Calculated properties

Calculations on a (100)-oriented film of Au5Ag (approximately 14 Å thick, {111} in cubic notation) with PBEsol+SOC yield a computed band-gap energy of 0.0 eV. With HSE03, we obtain for ordered In0.25Al0.75As [Amm2, #38] a computed band-gap energy of 1.7 eV. With HSE06 hybrid DFT, we obtain for the Hg2ZnTeS2 (100) surface [Imm2, #44] (4.3 Å thick layer) a computed band-gap energy of 2.5 eV. With DFT (PBE), we obtain for a (110)-oriented film of zirconium monosulfide (ca. 8 Å thick, outermost sulfur exchanged for tellurium) a computed band-gap energy of 0.0 eV. With DFT (PBEsol), we obtain for the (001) surface of marcasite FeTe2 [Pnnm] (11.5 Å film) (remark: doubtful) a computed band-gap energy of 0.0 eV. As measured, bulk FeTe2 (marcasite, Pnnm) has a band gap of 0.92 eV (polycrystal, thermal gap, from data above 600 K). With HSE06@PBE, we obtain for the (11-20) surface of hexagonal La2O3 [P-3m1] (7.8 Å film) a computed band-gap energy of 4.1 eV. Experimentally, bulk La2O3 (hexagonal, P-3m1) has a band gap of 5.8 eV. Calculations on the rock-salt caesium iodide (110) surface (13.5 Å thick layer) with PBE+D3(BJ) yield a computed band-gap energy of 3.5 eV. Experimentally, CsI (Pm-3m) has a band gap of 6.0 eV (approximate, undoped). With DFT (PBE), we obtain for the SrSnS3 (010) surface [Pnma, #62] (5.8 Å thick layer) a computed band-gap energy of 1.6 eV. Calculations on ordered BeBr1.5Cl0.5 [Cm, #8] with HSE06@PBE yield a computed band-gap energy of 6.7 eV. Calculations on the (110) surface of PbSnS2 [Pmc21] (8.9 Å film) with DFT (PBE) yield a computed band-gap energy of 1.3 eV. When bulk PbSnS2 (Pnma) is measured, the optical gap is 1.05 eV. With DFT (PBEsol), we obtain for an isolated sheet of InSbSTe2 a computed band-gap energy of 0.4 eV. With r2SCAN meta-GGA, we obtain for the PtNiSi2 (010) surface [Pmn21, #31] (5.4 Å thick layer) a computed band-gap energy of 0.0 eV. With HSE06 hybrid DFT, we obtain for ordered Sc0.5Al0.5N [P3m1, #156] a computed band-gap energy of 4.6 eV. With r2SCAN meta-GGA, we obtain for In2AlSb3 [I-4m2] a computed band-gap energy of 0.6 eV. Calculations on the ordered AlAs0.5Sb0.5 (11-20) surface [R3m, #160] (14.6 Å thick layer) with DFT-LDA yield a computed band-gap energy of 0.5 eV. With optB88-vdW, we obtain for the MgHfN2 (110) surface [I-42d, #122] (5.1 Å thick layer) a computed band-gap energy of 1.3 eV.